Zr$_8$Ge$_2$C$_3$N$_3$ [P-3m1] / PBEsol / electronic density of states near the Fermi level (within about 0.4 eV): 0.295 states/eV per atom
Mo$_6$Ta$_5$Zr [C2/m] / BEEF-vdW / electronic density of states near the Fermi level (within about 0.4 eV): 0.945 states/eV per atom
Pd$_2$LaBaAs$_2$ [P-3m1], O$_{i}^{0}$, 24 atoms/cell / HSE06 / electronic density of states near the Fermi level (within about 0.4 eV): 0.235 states/eV per atom
CuLa$_4$O$_7$ [C2/m], Ba$_{La}$ (8-fold site), 1 of 12 replaced / r²SCAN / electronic density of states near the Fermi level (within about 0.4 eV): 0.056 states/eV per atom
ScZrRu2 [Fm-3m], neutral Zr vacancy, 32-atom cell / PBEsol / electronic density of states near the Fermi level (within about 0.4 eV): 0.700 states/eV per atom
CaYPd4Al2 [P-6m2], La substituting for Y, 1 in 4 / HSE06 / electronic density of states near the Fermi level (within about 0.4 eV): 0.423 states/eV per atom
Ga$_{12}$ZrSc$_3$ [P4/mmm] / PBEsol / electronic density of states near the Fermi level (within about 0.4 eV): 0.360 states/eV per atom
Fe$_2$B$_3$ [P6$_3$/mmc], Ni$_{Fe}$, 6.25% Ni substitution / TM / electronic density of states near the Fermi level (within about 0.4 eV): 0.382 states/eV per atom
HfNi2As2 [P-3m1], neutral Hf-on-Ni antisite, 30-atom cell / PBEsol / electronic density of states near the Fermi level (within about 0.4 eV): 0.486 states/eV per atom
ordered Ta$_{0.6}$Nb$_{0.4}$N [P-6m2], V$_{N}^{0}$ (next to 6 Nb), 40 atoms/cell / r²SCAN / electronic density of states near the Fermi level (within about 0.4 eV): 0.185 states/eV per atom
GaRh$_6$Cr [P4/mmm] / r²SCAN / electronic density of states near the Fermi level (within about 0.4 eV): 0.915 states/eV per atom / spin polarization near E$_F$: 17.51 % / maximum local spin moment: 2.330 Bohr magnetons
MnFeGe [P31m], Si substituting for Ge (next to 6 Fe and 3 Mn), 1 in 9 / BEEF-vdW / electronic density of states near the Fermi level (within about 0.4 eV): 0.751 states/eV per atom / spin polarization near E$_F$: -32.44 % / M$_{tot}$ per cell: 42.92 Bohr magnetons / maximum local spin moment: 3.072 Bohr magnetons
Co$_6$HfGe$_4$Si$_2$ [P312], Pb$_{Ge}$ (site 1 of 3), 1 of 12 replaced / r2SCAN+rVV10 (remark: doubtful: the cells may differ in a second way, such as a distortion that only some of them made, so their differences needn't come from the stated change) / electronic density of states near the Fermi level (within about 0.4 eV): 0.536 states/eV per atom
Pd$_3$IrAs$_8$ [R-3], P$_{As}$ (next to 1 As and 3 Pd), 1 of 16 replaced / r²SCAN / electronic density of states near the Fermi level (within about 0.4 eV): 0.305 states/eV per atom
TaMoCo5Al [Amm2] / AM05 / electronic density of states near the Fermi level (within about 0.4 eV): 0.871 states/eV per atom
Cr2WMoC4 [Pmm2], neutral Cr vacancy (site 1 of 2), 32-atom cell / r²SCAN / electronic density of states near the Fermi level (within about 0.4 eV): 0.342 states/eV per atom